(101)-oriented alpha-cristobalite SiO2 with 4.9 Q3 Si-OH surface sites per nm², band of the bend of CH bonded to two C and Ru (mixed with the Si-O stretch of OH bonded to Ru and Si; the 5th highest in wavenumber of 5 such; 7 modes per cell) at the reacting site before the step O-Ru(C5H5)* + H2O → O-Ru(OH)* + CpH (earlier: RuCp2 binds at O-H and loses Cp as CpH), in-plane cell area of 1.6 nm² | GGA-PBEsol (remark: such values missed their lab check in r2SCAN+rVV10) | intensity-weighted harmonic frequency ΣI_iω_i/ΣI_i: 827 cm⁻¹